Simulation summary

PBE0 run on ZnAl2O4 spinel finished: computed least direct gap = 6.72 eV, density = 4.62 g/cm³ [experiment: density 4.58 g/cm³ (293 K)]
VASP (PBEsol with hybrid band edges) run on ZnTe grown in a hydrogen ambient (10^0 bar, 1000 °C, anion share 0.25) with As at a doping level of 10^19.43 cm⁻³ and given a post-growth anneal at 700 °C finished: log10 of the holes per cm³ = 19.40, log10 of the compensating charge per cm³ = 18.2, supersaturation = -0.0569 eV